Computed values

formula  space group  functional  electron effective mass [m0]
WHgO4  #15  r²SCAN  0.80
Cr2MnSe4  #12  r²SCAN  0.62
kesterite ZnCu2GeS4  -  r²SCAN  0.22
AlCd2Li2P3  #44  r²SCAN  0.33
Zn2P2Se6  R-3  r2SCAN+rVV10  0.21
In2Te2Se  #9  r2SCAN+rVV10  0.16
NbBiBa2O6  #225  r²SCAN  2.37
tetragonal AuCsI3  -  r²SCAN  0.28
GaCa2SeBr5  #156  r2SCAN+rVV10  0.25
LiAlSeS  Cc  r²SCAN  0.42
V2HgO6  #12  r²SCAN  5.68
RhSeCl  #12  r2SCAN+rVV10  0.63
Bi3O2S2Cl  I4mm  r2SCAN+D4  0.23
LiSbS2  R-3m  GGA-PBE  0.30
InRhRb2H6  #225  r²SCAN  0.36
CdHgAsBr  #24  r2SCAN, without spin-orbit coupling  0.16
MoZrK2N4  #82  r²SCAN  0.90
MgHfN2  I41/amd  r²SCAN  0.28
CdSrGeO4  #82  r²SCAN  0.38
Ba2ThPoO6  R-3  r²SCAN  1.04
MoHf2Li10N8  #12  r²SCAN  1.16
Sc2YSe3Cl3  #13  r2SCAN+rVV10  1.84
Sc2Sr3O5I2  #139  r2SCAN+rVV10  0.85
Cu2CsCl3  #63  r2SCAN+rVV10  0.45